{"formula": "calcium tungsten nitride (Ca3WN3)", "sg": "P6_3/m", "case": "substitutional P on the N site, 1 in every 12 substituted", "xc": "r²SCAN+rVV10", "electronic density of states near the Fermi level (within about 0.4 eV) [states/eV per atom]": 0.376}
{"formula": "Sc3Zr", "sg": "P-6m2", "case": "Na substituting for Zr, 1 in 9", "xc": "vdW-DF2", "electronic density of states near the Fermi level (within about 0.4 eV) [states/eV per atom]": 1.619}